Simulation summary

Task: estimate the PET-OMat-S (machine-learned potential) result for trigonal Al<sub>5</sub>InSb<sub>6</sub> (space group P31m) ((0001)-plane biaxial strain: -2%).
Answer: strain energy 8.129 meV/atom and average in-plane stress (σ<sub>xx</sub> + σ<sub>yy</sub>)/2 (tensile > 0) -2.136 GPa

Q: What does rVV10 give for trigonal GeScSb<sub>3</sub>S<sub>7</sub> (space group P3m1) (uniaxial [0001] strain of -1%)?
A: The strain energy is 0.365 meV/atom and the σ<sub>uniaxial</sub> (tensile > 0) is -0.466 GPa.

Task: estimate the r2SCAN result for B2 NiAl ((001)-plane biaxial strain: +1.5%) (remark: doubtful).
Answer: strain energy 2.286 meV/atom

Task: estimate the PBEsol result for orthorhombic ReMn<sub>5</sub>Pt<sub>2</sub> (space group Amm2) (uniaxial [001] strain of -0.8%).
Answer: strain energy 1.111 meV/atom and σ<sub>uniaxial</sub> (tensile > 0) -3.350 GPa

Task: estimate the SevenNet-l3i5+D3(BJ) (machine-learned potential) result for 2H-AlN ((11-20)-plane biaxial strain: -3%).
Answer: strain energy 21.27 meV/atom and average in-plane stress (σ<sub>xx</sub> + σ<sub>yy</sub>)/2 (tensile > 0) -10.64 GPa

Q: What does PBEsol give for orthorhombic CoFe (space group Cmm2) ((010)-plane biaxial strain: +4.5%, cell clamped out of plane) (remark: doubtful)?
A: The strain energy is 61.46 meV/atom.

Q: What does PBE+D3 give for tetragonal ordered Al<sub>0.5</sub>Ga<sub>0.5</sub>N (space group P4/mmm) (under uniaxial strain of +1% in the [110] direction, other dimensions fixed)?
A: The strain energy is 1.039 meV/atom and the σ<sub>uniaxial</sub> (tensile > 0) is 3.615 GPa.

Q: What does PET-OMAD-S (machine-learned potential) give for orthorhombic WRe<sub>3</sub>B<sub>8</sub> (space group Imm2) ((001)-plane biaxial strain: +2.4%, cell clamped out of plane)?
A: The strain energy is 26.80 meV/atom and the average in-plane stress (σ<sub>xx</sub> + σ<sub>yy</sub>)/2 (tensile > 0) is 18.73 GPa.

Q: What does SevenNet-0 (machine-learned potential) give for rhombohedral ordered Ge<sub>0.75</sub>Si<sub>0.25</sub> (space group R3m) ((11-20)-plane biaxial strain: +1.2%)?
A: The strain energy is 1.830 meV/atom and the average in-plane stress (σ<sub>xx</sub> + σ<sub>yy</sub>)/2 (tensile > 0) is 1.069 GPa.

Task: estimate the CHGNet 0.3.0 (machine-learned potential) result for monoclinic ordered In<sub>0.75</sub>Ga<sub>0.25</sub>N (space group Cm) ((001)-plane biaxial strain: -2.4%).
Answer: strain energy 6.672 meV/atom and average in-plane stress (σ<sub>xx</sub> + σ<sub>yy</sub>)/2 (tensile > 0) -2.997 GPa

Q: What does PBE give for a free-standing 2D crystal of Bi<sub>3</sub>SbTe<sub>6</sub> (uniaxial strain of +1.2% parallel to the shortest primitive vector)?
A: The strain energy is 0.693 meV/atom and the in-plane uniaxial stress (+ tensile, − compressive) is 0.598 N/m.

Task: estimate the PET-OMat-S (machine-learned potential) result for a sheet of Fe2PCl (+1% uniaxial strain along a shortest lattice vector).
Answer: strain energy 0.122 meV/atom and in-plane uniaxial stress (+ tensile, − compressive) 0.148 N/m

Task: estimate the LAK result for half-Heusler TiCoSb (space group F-43m) (uniaxial [110] strain of +2.4%).
Answer: strain energy 6.166 meV/atom and σ<sub>uniaxial</sub> (tensile > 0) 4.782 GPa

Q: What does GFN1-xTB (tight binding) give for Al2PAs (space group R3m) (+1.5% biaxial strain in the (0001) plane, other dimensions held)?
A: The strain energy is 4.832 meV/atom and the average in-plane stress (σ<sub>xx</sub> + σ<sub>yy</sub>)/2 (tensile > 0) is 2.319 GPa.

Q: What does MACE-MPA-0 (machine-learned potential) give for tetragonal TiTaNbCo<sub>9</sub> (space group P4mm) ((110)-plane biaxial strain: -1.5%)?
A: The strain energy is 7.028 meV/atom and the average in-plane stress (σ<sub>xx</sub> + σ<sub>yy</sub>)/2 (tensile > 0) is -6.323 GPa.

Task: estimate the PBEsol result for ceria (CeO2) (space group Fm-3m) (-2% biaxial strain in the (111) plane).
Answer: strain energy 9.419 meV/atom and average in-plane stress (σ<sub>xx</sub> + σ<sub>yy</sub>)/2 (tensile > 0) -5.694 GPa

Task: estimate the PBEsol result for CuAu-ordered Ga<sub>0.5</sub>In<sub>0.5</sub>P (space group P-4m2) ((001)-plane biaxial strain: +2.4%).
Answer: strain energy 8.213 meV/atom and average in-plane stress (σ<sub>xx</sub> + σ<sub>yy</sub>)/2 (tensile > 0) 2.421 GPa

Task: estimate the PET-OMAD-S (machine-learned potential) result for tetragonal ordered In<sub>0.5</sub>Ga<sub>0.5</sub>Se (space group P4/mmm) ((001)-plane biaxial strain: +1.5%).
Answer: strain energy 2.670 meV/atom and average in-plane stress (σ<sub>xx</sub> + σ<sub>yy</sub>)/2 (tensile > 0) 1.226 GPa

Q: What does PET-OMat-S+D3(BJ) (machine-learned potential) give for monoclinic ordered Sn<sub>1.5</sub>Ge<sub>1.5</sub>N<sub>4</sub> (space group Pm) ((001)-plane biaxial strain: -3%)?
A: The strain energy is 17.09 meV/atom and the average in-plane stress (σ<sub>xx</sub> + σ<sub>yy</sub>)/2 (tensile > 0) is -6.743 GPa.

Q: What does PBEsol give for Ga3AlSb4 (space group Cm) (+2.4% biaxial strain in the (001) plane, other dimensions held)?
A: The strain energy is 11.52 meV/atom and the average in-plane stress (σ<sub>xx</sub> + σ<sub>yy</sub>)/2 (tensile > 0) is 2.619 GPa.

Task: estimate the PET-OMat-S (machine-learned potential) result for tetragonal ordered InP<sub>0.5</sub>Sb<sub>0.5</sub> (space group P-4m2) (sheared by +3.6% between the [100] and [001] axes).
Answer: strain energy 3.933 meV/atom and τ<sub>shear</sub> 1.073 GPa

Task: estimate the LDA result for orthorhombic Ti<sub>2</sub>N<sub>2</sub>ClBr (space group Pmm2) ((001)-plane biaxial strain: +1.5%).
Answer: strain energy 6.128 meV/atom and average in-plane stress (σ<sub>xx</sub> + σ<sub>yy</sub>)/2 (tensile > 0) 3.841 GPa

Q: What does SevenNet-0 (machine-learned potential) give for monoclinic Na<sub>4</sub>AuCuP<sub>2</sub> (space group C2/m) ((100)-plane biaxial strain: +1.5%)?
A: The strain energy is 1.536 meV/atom and the average in-plane stress (σ<sub>xx</sub> + σ<sub>yy</sub>)/2 (tensile > 0) is 0.751 GPa.

Q: What does PBE+D3(BJ) give for monoclinic HfSnS<sub>4</sub> (space group P2/m) ((100)-plane biaxial strain: +3%)?
A: The strain energy is 16.03 meV/atom and the average in-plane stress (σ<sub>xx</sub> + σ<sub>yy</sub>)/2 (tensile > 0) is 3.856 GPa.

Q: What does PET-MAD-S 1.6 (machine-learned potential) give for monoclinic NaOH (space group P21/m) (+2% biaxial strain in the (001) plane) (remark: doubtful: it relaxed to a cell whose proportions differ from the given one's by over 8%)?
A: The strain energy is 1.955 meV/atom and the average in-plane stress (σ<sub>xx</sub> + σ<sub>yy</sub>)/2 (tensile > 0) is 1.150 GPa.

Q: What does AM05 give for wurtzite InN (space group P6<sub>3</sub>mc) (uniaxial [0001] strain of -1.5%)?
A: The strain energy is 1.933 meV/atom and the σ<sub>uniaxial</sub> (tensile > 0) is -2.524 GPa.

Task: estimate the PET-OMat-S (machine-learned potential) result for rhombohedral ordered Mg<sub>0.5</sub>Zn<sub>0.5</sub>Se (space group R-3m) (under uniaxial strain of +2% in the [0001] direction, other dimensions fixed).
Answer: strain energy 2.611 meV/atom and σ<sub>uniaxial</sub> (tensile > 0) 2.104 GPa

Task: estimate the MACE-MPA-0 (machine-learned potential) result for rhombohedral HfWC<sub>2</sub> (space group R-3m) (uniaxial [1-100] strain of +1%).
Answer: strain energy 1.449 meV/atom and σ<sub>uniaxial</sub> (tensile > 0) 4.136 GPa

Task: estimate the PET-MAD-S 1.6+D3(BJ) (machine-learned potential) result for rhombohedral Al<sub>2</sub>O<sub>3</sub> (space group R3m) (uniaxial [0001] strain of +2.4%).
Answer: strain energy 6.381 meV/atom and σ<sub>uniaxial</sub> (tensile > 0) 9.299 GPa

Task: estimate the PBE result for a sheet of HfTe5 (-1.5% biaxial strain in its plane) (remark: doubtful).
Answer: strain energy 5.320 meV/atom

Q: What does MACE-MPA-0 (machine-learned potential) give for LiAg2 (space group P-62m) (-3.6% uniaxial strain along [1-100], other dimensions held)?
A: The strain energy is 5.499 meV/atom and the σ<sub>uniaxial</sub> (tensile > 0) is -2.986 GPa.

Q: What does PBE give for cubic ordered CsI<sub>0.5</sub>Br<sub>0.5</sub> (space group Fm-3m) ((001)-plane biaxial strain: +0.8%)?
A: The strain energy is 0.492 meV/atom and the average in-plane stress (σ<sub>xx</sub> + σ<sub>yy</sub>)/2 (tensile > 0) is 0.204 GPa.